The reaction C4H11O2Si* + H2O → C4H12O3Si + H* at a full inhibitor layer of butyltrihydroxysilane (bound by Si(nBu)(OH)3 + H* → SiC4H11O2* + H2O; 2.8 per nm²) on amorphous SiO2 with 4.1×10¹⁴ OH/cm² (1.45 nm² cell) was studied in r2SCAN+rVV10 (remark: one patch of a glass that a learned potential made; the slab has a lower form), where its final-state (FS) bond length of the new H–O bond equals 0.98 angstrom.
Within transition-state theory on rev-vdW-DF2//r2SCAN+rVV10, bis(cyclopentadienyl)dimethylhafnium adsorbed on a full inhibitor layer of butanethiol (bound by BuSH → C4H9S* + ½ H2; 5.7 per nm²), less one molecule per cell, on bare Ru(0001) (1.57 nm² cell) (remark: not checked against measurements; with estimated vibrations) is found to have an Arrhenius activation energy for molecular desorption (250 °C) of 0.50 eV, a log10(k_des/s⁻¹) for molecular desorption at 150 °C of 11.9 and a log10(k_des/s⁻¹) for molecular desorption at 250 °C of 13.0.
The reaction FC6H4NH2* → FC6H4NH2 at a full inhibitor layer of FC6H4NH2 (bound by FC6H4NH2 + OH* → C6H5NF* + H2O; 3.3 per nm²) on amorphous HfO2 with 6.7 OH per nm² (1.19 nm² cell) was studied in optB88-vdW//r2SCAN+rVV10 (remark: r2SCAN+rVV10 missed its lab check on layers' densities and losses; one patch of a glass that a learned potential made; the saddle may be that of another motion), where its ΔE‡ equals 0.37 eV.
Within r2SCAN+rVV10, (1-ethyl-1,4-cyclohexadiene)(ethylbenzene)ruthenium adsorbed on a full inhibitor layer of 3-hexyne (bound by hexyne → C6H9* + ½ H2; 2.7 per nm²), less one molecule per cell, on bare (111) face of copper (1.48 nm² cell) (remark: not checked against measurements) is found to have an energy of molecular adsorption, with negative values meaning bound of -1.09 eV.
The reaction [C4H9S]* + Ru(acac)2(CO)2 → [C4H9S]Ru(acac)2(CO)* + CO (Ru(acac)2(CO)2 = bis(acetylacetonato)dicarbonylruthenium) at a full inhibitor layer of butanethiol (bound by BuSH → C4H9S* + ½ H2; 5.6 per nm²), less one molecule per cell, on clean TiN(100) (1.78 nm² cell, gas at 10 Pa) was studied in transition-state theory on r2SCAN+rVV10 (remark: not checked against measurements; a higher saddle may lie on the way; a structure isn't fully relaxed; from a constrained structure, not a true saddle; its electronic state is in doubt; the products lie above the transition state; the reference layer relaxed to a lower form; with estimated vibrations), where its log10 of the site-normalised net rate (s⁻¹) at 150 °C, parallel reactions not considered equals -39.4, its log10 of the site-normalised net rate (s⁻¹) at 250 °C, parallel reactions not considered equals -32.1 and its log10 of the site-normalised net rate (s⁻¹) at 350 °C, parallel reactions not considered equals -27.1.
Within transition-state theory on HSE06-D3(BJ)//r2SCAN+rVV10, the reaction Ru(acac)2* + H2 → RuH(acac)* + Hacac on amorphous WO3 with 4.1 OH per nm² (a model of tungsten's native oxide), carrying the product of O-H* + Ru(acac)3 → O-Ru(acac)2* + Hacac (1.46 nm² cell, gas at 10 Pa) (remark: not checked against measurements; an approximate top, which may be no true saddle; an unconfirmed saddle; one patch of a glass that a learned potential made; the precursor's own reaction is doubtful; with estimated vibrations) is found to have a log10 of the site-normalised net rate (s⁻¹) at 150 °C, parallel reactions not considered of -12.3, a log10 of the site-normalised net rate (s⁻¹) at 250 °C, parallel reactions not considered of -9.3, a log10 of the site-normalised net rate (s⁻¹) at 350 °C, parallel reactions not considered of -7.3 and a log10 of the site-normalised net rate (s⁻¹) at 450 °C, parallel reactions not considered of -5.8.
The reaction MoCl5 → MoCl5* (between the inhibitors) at a full inhibitor layer of butanal (bound by butanal → C4H7O* + ½ H2; 6.1 per nm²), less one molecule per cell, on bare (0001) face of cobalt (1.47 nm² cell, gas at 10 Pa) was studied in transition-state theory on r2SCAN+rVV10 (remark: not checked against measurements; from a constrained structure, not a true saddle; the adsorbed precursor is ionized, so this holds only at about one per cell; the inhibitors move aside, over an unknown barrier; the product can fall back, so it assumes a further step that takes 1 s; the reference layer relaxed to a lower form; the top may be a constrained point on the way into the layer; with estimated vibrations), where its log10 of the site-normalised net rate (s⁻¹) at 250 °C, parallel reactions not considered equals 4.1, its log10 of the site-normalised net rate (s⁻¹) at 400 °C, parallel reactions not considered equals 0.8 and its log10 of the site-normalised net rate (s⁻¹) at 550 °C, parallel reactions not considered equals -1.9.
The reaction MoF6 → MoF4* + F* + F* at a full inhibitor layer of pyridine (bound by pyridine → C5H4N* + ½ H2; 4.6 per nm²) on bare (110) face of molybdenum (1.54 nm² cell, gas at 10 Pa) was studied in transition-state theory on r2SCAN+rVV10 (remark: not checked against measurements; each molecule is taken to wait as the bound ion; from a constrained structure, not a true saddle; the adsorbed precursor is ionized, so this holds only at about one per cell; the inhibitors move aside, over an unknown barrier; the product can fall back, so it assumes a further step that takes 1 s; the top may be a constrained point on the way into the layer; with estimated vibrations), where its log10 of the site-normalised net rate (s⁻¹) at 250 °C, parallel reactions not considered equals 1.8, its log10 of the site-normalised net rate (s⁻¹) at 400 °C, parallel reactions not considered equals 1.2 and its log10 of the site-normalised net rate (s⁻¹) at 550 °C, parallel reactions not considered equals 0.8.